Formula & Space group & System & Method & Result \\
\hline
Re$_{2}$N & P6$_{3}$/mmc & (0001) surface plane & RPA, on RPBE's structures & ΔE$_{ads}$ of CO at the RPA level -0.85 eV \\
Na$_{2}$AgF$_{4}$ & P2$_{1}$/c & - & r2SCAN & particle elongation (Gibbs–Wulff construction) 1.47; flatness of the minimum-surface-energy crystal shape 1.28; relative area of the most exposed facet family in the Wulff construction 37 %; average surface energy of the equilibrium crystal shape 0.35 J m⁻²; energy of formation for a particle 5 nanometres in size -2.230 eV/atom; equilibrium crystal shape (ECS) sphericity Ψ 0.809 \\